Calculated properties

Task: estimate the r2SCAN+rVV10 result for charge-compensated Al-doped tetragonal Hf₀.₅Zr₀.₅O₂ (P42/nmc) with Al on 6.25% of cation sites and vacancies on 1.56% of O sites (clamped to the polar phase's (001) plane at -2% biaxial strain, in its own lowest orientation, one quasi-random Hf15Zr15Al2O63 cell) (remark: this method missed its lab check).
Answer: energy relative to the polar Pca21 film 11.5 meV per formula unit

Q: What does DFT-LDA give for antipolar Pbca-Hf₀.₅Zr₀.₅O₂ with 6.25% of the host cations replaced by lanthanum and 1.56% of the oxygen sites left vacant to compensate (clamped to the polar phase's (001) plane at 0% biaxial strain, in its own lowest orientation, one quasi-random Hf15Zr15La2O63 cell) (remark: not checked against measurements)?
A: The energy relative to the polar Pca21 film is -8.4 meV per formula unit.